First-principles data

BaIrCuZn (R3m) | DFT-r2SCAN (remark: without LO-TO splitting) | maximum zone-center phonon frequency (no LO-TO splitting) 227 cm^-1
GaAl2P3 (P3m1), external pressure of 1 GPa | DFT-r2SCAN | (V − V_0)/V_0 -1.081 %